Computed values

Compound, Case, Method, Remark, Result
reaction H2* → 2 H* on Si-terminated C54-TiSi2(111) precovered with 10.3 Cl per nm², slab area 1.36 × 10⁻¹⁴ cm² per cell, optB88-vdW//rev-vdW-DF2, "the same calculation in rev-vdW-DF2 missed its lab check on clean surfaces' barriers; the surface itself rearranges; the layer rearranges into a lower form than its reference; an adsorbed state may be short-lived; the layer has a lower arrangement that the search missed; the barrier may be far too high, as the path may not begin at the reactant's lowest pose; counts from the reactant's rearranged layer; the top may be too high, as its layer is in a higher form than the reactant's; may include a further rebuilding of the surface", forward activation barrier from the adsorbed reactant 0.51 eV
amorphous GaZnO_x (Ga/Zn = 1/1), "O atom (bonded to 2 Ga and 1 Zn; 3.21 Å from the defect) at an O vacancy holding one H (charge +1; as H on metal; the missing O was bonded to 1 Ga and 2 Zn; nearest metals Zn at 1.6 Å, Zn at 1.9 Å, Ga at 2.8 Å, Ga at 3.2 Å and Ga at 3.4 Å)", r2SCAN meta-GGA, "not checked against measurements; a learned potential made the glass; includes a lasting rearrangement of the glass; without the cell's charged background, about 0.2 eV higher per unit of positive charge; with the core hole its sign may differ", "ΔEB(O 1s, initial state) with respect to the pristine-film O average -0.01 eV; initial-state O 1s core-level shift (CLS) from the same atom's binding energy in the pristine structure -0.14 eV"